Simulation summary

rev-vdW-DF2 run on α-cristobalite SiO2(101) with 4.9 single silanols per nm², band of the bend of OH bonded to Si (mixed with the C-C stretch of CH3 bonded to C; rock of CH3 bonded to C; 2 modes per cell) at the reacting site after the step O-SiMe3* + AlMe2(OiPr) → O-AlMe(OiPr)* + SiMe4 (earlier: SiMe3(NMe2) binds at O-H and loses NMe2 as HNMe2), 1.6 nm² cell (remark: not checked against measurements; the product may have lower forms) finished: IR intensity per cell with the field normal to the surface = 39 km/mol